Q: What does optB88-vdW give for L12 Pd3Au (space group Pm-3m)?
A: The volume is 16 Å³ per atom.

Q: What does LDA give for CePdBi (space group P63/mmc)?
A: The volume is 24 Å³ per atom.

Task: estimate the r²SCAN result for orthorhombic HgCdMg$_2$S$_2$Se$_2$ (space group Pmm2).
Answer: volume 26 Å³ per atom

Q: What does PET-OMAD-S (machine-learned potential) give for tetragonal PbSe$_2$ (lead diselenide) (space group I4/mcm) (+1.5% uniaxial strain along [100])?
A: The volume is 26 Å³ per atom.

Task: estimate the r²SCAN-L result for HfZr4MoN6 (space group P3m1).
Answer: volume 12 Å³ per atom

Task: estimate the mBEEF result for tetragonal RhMoZrHf (space group P4mm) (at 3 GPa).
Answer: volume 17 Å³ per atom

Task: estimate the PBEsol result for BaPt2Sn2 (space group I4/mmm).
Answer: volume 25 Å³ per atom

Q: What does MS2 give for cubic InCoSb (space group F-43m)?
A: The volume is 19 Å³ per atom.